Simulation summary

transition state for the gas-phase ligand-exchange reaction GaH(C₂H₅)₂ + SiH₄ → GaH₂(C₂H₅) + SiH₃CH₂CH₃, reaction path with 2S+1 = 1 / ωB97X-D3(BJ) / magnitude of ν_imag: 390 1/cm / Ga–Si bond length (additional bond between the reactants): 2.61 Å / MBO of the extra Ga–Si bond between the two reactants: 0.33 / Hirshfeld group charge Q of the atoms originating from the first reactant: 0.06 e
transition state of the gas-phase protolysis WH2Cp2 + CH3SH → WH(CH3S)Cp2 + H2, reaction path with 2S+1 = 1 / ωB97X-D3(BJ) / magnitude of ν_imag: 770 1/cm / W–H bond length (additional bond between the reactants): 2.21 Å / MBO of the extra W–H bond between the two reactants: 0.19 / Hirshfeld group charge Q of the atoms originating from the first reactant: 0.50 e